* O vacancy in the vicinity of the a-InGaZnO$_{4}$/a-Al$_{2}$O$_{3}$ interface, interface 1, depth 3.2 Å into a-Al$_{2}$O$_{3}$, 4 aluminum neighbors: TASK (remark: one site in one model; one charge is only metastable; the defect moves or rebonds away from this site; a lower structure may be missing; the same calculation in HSE06 missed its lab check) transition level above valence band of amorphous InGaZnO4 (+2/+1) 3.46 eV, transition level above valence band of amorphous InGaZnO4 (+2/0) 3.13 eV
* oxygen vacancy with incorporated nitrogen near the interface between amorphous SiO$_{2}$ and the amorphous InGaZnO$_{4}$ beneath it, z = 1.3 Å into amorphous InGaZnO$_{4}$, with z = 0 at interface 1: TASK (remark: one site in one model; a metastable level in HSE06; the passivant doesn't stay bonded at the defect; includes a wider rearrangement of the stack; the same calculation in HSE06 missed its lab check) transition level above valence band of amorphous InGaZnO4 (+3/+2) 1.26 eV